{"formula": "amorphous InGaZnO4 with 6.9×10¹⁴ OH/cm²", "case": "reaction O-Hf(NMe2)3* + H2O → O-Hf(NMe2)2(OH)* + HNMe2 (co-reactant's ligand exchange; following O-H* + Hf(NMe2)4 → O-Hf(NMe2)3* + HNMe2; the grafted Hf is bonded to one O and one OH of the surface), 1.16 nm² cell", "xc": "r2SCAN+rVV10", "remark": "this method missed its lab check on barriers; a barrierless path may exist; a higher saddle may lie on the way; one patch of a glass that a learned potential made; other bonds change too; the saddle covers only a later part of the step", "ΔE‡ (from the start of the path) [eV]": 0.02, "TS energy vs. separated reactants [eV]": -1.18, "reverse barrier height with respect to the products in their adsorbed state [eV]": 0.66, "overall barrier height, largest energy difference between any state and a later, higher one, counting desorption [eV]": 0.90}
{"formula": "gas-phase negative ion formation via e⁻ + RuCl2Br → RuCl2⁻ + Br", "xc": "CCSD(T)//ωB97X-D3(BJ)", "remark": "not checked against measurements", "thermochemical threshold at 0 K [eV]": -0.77}
{"formula": "the reaction C2H2* → 2 CH* on Si-terminated TiSi(210) (axes b < c < a)", "xc": "optB88-vdW//rev-vdW-DF2", "remark": "the same calculation in rev-vdW-DF2 missed its lab check", "energy barrier for the surface reaction from the adsorbed initial state [eV]": 1.33, "transition-state energy referenced to the vapour-phase reactant [eV]": -1.13}
{"formula": "amorphous phase of In-Ga-Zn-O with 1:1:4 cation stoichiometry", "case": "Zn atom (bonded to 4 O; 2.28 Å from the defect) at an O vacancy holding two H (charge +2; as one H on metal and a hydroxyl; the missing O was bonded to 4 Zn; nearest metals Zn at 2.0 Å, Zn at 2.3 Å, Zn at 2.3 Å, Zn at 2.3 Å and Zn at 3.5 Å)", "xc": "HSE06 on r2SCAN geometries", "remark": "such values missed their lab check; a learned potential made the glass", "C_Q(⁶⁷Zn) [MHz]": 37.8}
{"formula": "free-standing ZrO2 slab (parent phase: polar orthorhombic Pca21, orientation: (101), cation layers: 8)", "case": "polar axis c, with 1 × (O replaced by N on the positive face and O replaced by F on the negative face) per 37 Å² cell", "xc": "r2SCAN+rVV10", "remark": "not checked against measurements; the k-mesh can miss a band edge", "ionization energy at the positive polar face [eV]": 5.87, "ionization energy of the negative polar surface [eV]": 6.80, "depth of the conduction band minimum below the vacuum level of the positive polar face [eV]": 2.33, "electron affinity of the negative polar surface [eV]": 3.25, "calculated band gap (counting any surface states) [eV]": 3.5}
{"formula": "gas-phase reaction BiEt3 + NH3 → BiEt2(NH2) + C2H6", "xc": "PBE0-D3(BJ)", "magnitude of the imaginary vibrational frequency at the first-order saddle point [cm-1]": 997, "N···H separation in the TS structure for the bond undergoing scission [Å]": 1.161, "Bi···C separation in the TS structure for the bond undergoing scission [Å]": 2.897, "C-H distance of the forming bond at the TS [Å]": 1.610, "Bi-N distance of the forming bond at the TS [Å]": 2.309}
{"formula": "ZrPtAl", "sg": "#189", "case": "r2SCAN structure", "xc": "HSE06 + Boltzmann transport with a constant mean free path", "remark": "the same calculation in r2SCAN missed its lab check; so anisotropic that a polycrystal's value can lie far from the mean", "apparent carrier conc. n_Hall at 295 K (from magnitude of avg. R_H) [×10²² cm⁻³]": 1.02, "μ_H/λ at 295 K (mean free path λ in nm) [cm²/(V s)]": 3.49}
{"formula": "the aqueous cleavage of the Ge-H bond of Ge(GeH3)(OH)2-H (a cluster model of germanium) by OH⁻", "case": "3 further explicit waters, etchant at 1 mol/L, associative path", "xc": "PBE0-D3(BJ)/SMD//B3LYP-D4", "remark": "this method missed its lab check", "complexation free energy at 25 °C (reactant complex minus separated reactants) [kJ/mol]": 11.8, "G_rel of the 1st TS (forming Ge–O bond, 25 °C, zero at separated reactants) [kJ/mol]": 39.6, "ΔG for forming the first intermediate, an adduct, from the separate reactants at 25 °C [kJ/mol]": 27.3, "G_rel(TS2) at 25 °C (Ge–H bond rupture, isolated reactants = 0) [kJ/mol]": 94.0, "ΔG of the second intermediate vs. separated reactants (bond broken, new group bound to the center, 25 °C) [kJ/mol]": 78.4, "free energy of the third transition state (2 hydrogen transfers) relative to the isolated reactants at 25 °C [kJ/mol]": 87.8}
{"formula": "abstraction reaction Zn(C2H5)2 + H → Zn(CH3CH)(C2H5) + H2 in the gas phase", "xc": "PW6B95-D3(BJ)//ωB97X-D3(BJ)", "remark": "the same calculation in ωB97M-V missed its lab check on activation energies", "ΔH‡ (298 K, doublet path, vs. separated reactants) [kJ/mol]": 12.0}
{"formula": "Ge-doped antipolar orthorhombic ZrO2 (Pbca, 6.25% cation substitution, dopants filling neighboring cation planes one after another, planes normal to the polar-phase b axis)", "case": "stress-free, Zr30Ge2O64 cell", "xc": "HSE06 on r2SCAN+rVV10 geometries", "remark": "not checked against measurements", "total energy difference with respect to the polar Pca2_1 polymorph [meV per formula unit]": 26.2}
{"formula": "amorphous phase of In-Ga-Zn-O with 1:3:2 cation stoichiometry", "case": "O atom (bonded to 2 Ga and 1 Zn; 2.85 Å from the defect) at interstitial H (charge +1; as a hydroxyl; nearest metals Ga at 2.3 Å, Zn at 2.4 Å, Ga at 3.3 Å, Zn at 3.3 Å and Zn at 3.4 Å)", "xc": "DFT-r2SCAN", "remark": "such values missed their lab check; a learned potential made the glass", "C_Q(¹⁷O) [MHz]": 6.24, "quadrupole asymmetry parameter η": 0.53}
{"formula": "NiAl", "sg": "Pm-3m", "case": "randomly placed interstitial C atoms, 2.8 per 100 lattice sites, begun on the site that a learned potential chose", "xc": "DFT-PBEsol", "remark": "the interstitials may not be on their most stable site; many interstitials left their starting site", "typical C–C NN distance [Å]": 4.70, "typical separation of C from its nearest Al neighbour [Å]": 2.03, "typical separation of C from its nearest Ni neighbour [Å]": 1.81, "typical Al–Al NN distance [Å]": 2.82, "typical separation of Al from its nearest Ni neighbour [Å]": 2.45, "typical Ni–Ni NN distance [Å]": 2.81}
{"formula": "rutile tin dioxide", "case": "Si at the Sn position", "xc": "DFT-HSE06", "minimum Si–O interatomic distance in charge state +2 [Å]": 1.71, "off-centre displacement of the Si atom at charge +2 [Å]": 0.30, "minimum Si–O interatomic distance in charge state +1 [Å]": 1.77, "off-centre displacement of the Si atom at charge +1 [Å]": 0.18}
{"formula": "aqueous cleavage of the Si-O bond of Si(CH3)2(CH2OC(O)(C(CH3)(=CH2)))-OCH2CH3 by OH⁻", "case": "3 further explicit waters, etchant at 1 mol/L, associative path", "xc": "r2SCAN-D4/SMD//B3LYP-D4", "remark": "this method missed its lab check; the change with temperature is unreliable", "log10 of the Eyring rate constant per bond (s⁻¹) at 80 °C and 1 M etchant": 3.1}
{"formula": "Zr_Mo in Mo(110) (site depth 2.1 Å)", "xc": "rev-vdW-DF2", "height of Zr relative to the top atomic plane of the clean surface [Å]": -2.12, "deviation of the zirconium atom from the regular lattice position [Å]": 0.00, "distance between Zr and the closest Mo atom [Å]": 2.74, "atoms-in-molecules (AIM) charge of zirconium [e]": 1.04, "largest atomic displacement in the host lattice [Å]": 0.10}
{"formula": "amorphous phase of In-Ga-Zn-O with 3:1:2 cation stoichiometry", "case": "In atom (with a share of the trapped electrons; neighbours O at 2.19, 2.19 and 2.23 Å; H at 2.33 Å; nearest metal In at 3.02 Å; 2.1 Å from the defect) at an O vacancy holding one H (charge -1; as H on metal; the missing O was bonded to 2 In, 1 Ga and 1 Zn; nearest metals Zn at 1.9 Å, Ga at 2.0 Å, In at 2.1 Å, In at 2.4 Å and Ga at 3.4 Å)", "xc": "r2SCAN ΔSCF", "remark": "not checked against measurements; a learned potential made the glass; it may ionize in a larger cell; metals trap two of the electrons, and in HSE06 such forms are almost never as stable as charge +1; without the cell's charged background, about 0.2 eV higher per unit of positive charge", "XPS chemical shift ΔE_b of the In 3d level relative to its mean in the defect-free film [eV]": -0.40}